PET-OMAD-S (machine-learned potential) gives rhombohedral HfPd4Al3 [R-3m, rhombohedral] a volume per atom of 15 Å³ per atom.

DFT-PBEsol gives Pt substituting for Rh in Rh3Co [P63/mmc] (1 in 18) a spin polarization near E_F of 2.17 %.

PBEsol+U predicts that the (0001) surface of Ti6Al2O [P-3m1] (18.5 Å film) (remark: doubtful: it includes the strain energy of another functional's geometry) has a γ_surf of 2.2 J/m².

DFT (LDA) predicts that triclinic SrTeH2F4 [P-1, triclinic] (remark: doubtful: it includes the strain energy of another functional's geometry) has a ΔE_mix vs. C2/m SrTeF6 and C2/m SrTeH6 of 59.16 meV/atom.

r²SCAN+rVV10 gives a neutral Y vacancy (site 1 of 2) in monoclinic Y6As5S [C2/m, monoclinic] (supercell of 36 atoms) a mean density of states in a window of roughly ±0.4 eV centred on E_F of 0.132 states/eV per atom.

TASK gives MgTl2SiSe4 [I-42m] a computed electronic band gap of 1.7 eV.

SOGGA11 gives LuScMn4C4 [F222] a computed electronic band gap of 0.0 eV.

HSEsol gives rhombohedral BaIr [R-3m, rhombohedral] a mean density of states in a window of roughly ±0.2 eV centred on E_F of 0.557 states/eV per atom, a spin polarization near E_F of -25.32 % and a maximum spin magnetic moment on a single atom of 0.552 Bohr magnetons.